Computed values

1. InGaAlP3 [P3m1]: r²SCAN direction-averaged hole mass mh (harmonic mean) 0.275 m_0
2. In4AlP5 [R3m]: PBEsol direction-averaged hole mass mh (harmonic mean) 0.172 m_0, polycrystalline shear modulus in the Voigt-Reuss-Hill approximation 34.32 GPa, Young's modulus (Voigt–Reuss–Hill average) 88.51 GPa, C11 122.6 GPa, C12 47.19 GPa
3. InGaSe3 [No. 160]: r²SCAN+rVV10 direction-averaged hole mass mh (harmonic mean) 0.691 m_0
4. Al5AsSbP3 [No. 6]: mBJ direction-averaged hole mass mh (harmonic mean) 0.411 m_0
5. LaYScAlO6 [No. 146]: PBE (remark: doubtful) direction-averaged hole mass mh (harmonic mean) 1.064 m_0
6. Hf2ZrSi3O12 [No. 1]: revPBE direction-averaged hole mass mh (harmonic mean) 2.442 m_0
7. GeSiO3 [R-3]: GLLB-SC direction-averaged hole mass mh (harmonic mean) 0.633 m_0
8. AgIO3 [No. 173]: PBE direction-averaged hole mass mh (harmonic mean) 2.775 m_0, polycrystalline shear modulus in the Voigt-Reuss-Hill approximation 1.52 GPa, Young's modulus (Voigt–Reuss–Hill average) 4.45 GPa, C11 26.52 GPa, C12 24.88 GPa, C13 12.11 GPa